crystal	space group	case	functional	mean nearest-neighbour distance [Å]	minimum first-shell distance around Hf [Å]	longest Hf–X distance (X = first-shell neighbor) [Å]
anatase hafnium(IV) oxide	I4₁/amd	+2% uniaxial strain along [001], other dimensions held	r2SCAN	2.059	2.059	2.141